At the DFT-HSE06 level, a complex of a substitutional vanadium impurity at the Si site and a substitutional Sc impurity at the Si site in 4H-carborundum (4H polytype, charge -1, spin 1/2, on the quasi-cubic site of Si and the quasi-cubic site of Si, about C1 symmetry, nucleus: C with 2 Si at 1.82 to 1.83 Å, 1 V at 1.88 Å and 1 Sc at 2.12 Å, 1.88 Å from the atom with the most spin) shows a ¹³C hyperfine tensor eigenvalue with the smallest absolute value of -20.9 MHz, an A(¹³C) principal value (second largest in magnitude) of -21.8 MHz, a principal ¹³C hyperfine coupling constant of largest magnitude of -33.7 MHz and a core-polarization contribution to the ¹³C isotropic hyperfine coupling constant of 6.01 MHz.